First-principles data

According to PBE0-D3(BJ) on r2SCAN+rVV10 geometries, the reaction P=O + HCl → P(Cl)-OH of one molecule with one P=O bond in phosphosilicate glass with one P to eight Si (modelled as Si32P4O74) (at one 1.45 Å bond picked for a low transition state and for a low product, with the attacked P bonded to 4 O, and the double bond's O to 1 P) (remark: the same calculation in r2SCAN+rVV10 missed its lab check on reaction energies; the glass is a bond-switching model) has a ΔE_rxn (vs. free molecule + empty glass, negative = favourable) of 0.70 eV. At the ωB97X-D3(BJ) level, the gas-phase proton-transfer reaction TaCl₅ + CH₃CH₂OH → Ta(CH₃CH₂O)Cl₄ + HCl shows a ΔS_rxn at 298 K and 1 bar of -6.6 J/(mol K) and a ZPE contribution to the enthalpy of reaction of -10.1 kJ/mol. According to r2SCAN ΔSCF on r2SCAN+rVV10 geometries, a C atom (bonded to 2 H, C and S) of intact adsorbed EtSH on clean anatase-TiO₂(101) slab (at a coverage of 0.86/nm²) (remark: not checked against measurements) has a C 1s chemical shift relative to C bonded to 2 H, C and S in gas-phase ethyl mercaptan of -0.50 eV, an initial-state part of the C 1s shift (relative to C bonded to 2 H, C and S in gaseous EtSH) of 0.81 eV and a final-state (screening) part of the C 1s shift (relative to C bonded to 2 H, C and S in gaseous EtSH) of -1.31 eV. According to DFT-r2SCAN, SnO2 (P42/mnm) with P on 2.08% of the Sn sites (5.7×10²⁰ cm⁻³) (periodic array of neutral dopants, at the undoped r2SCAN lattice, no spin-orbit coupling) (remark: not checked against measurements) has a theoretical intrinsic band gap of the host material of 1.787 eV.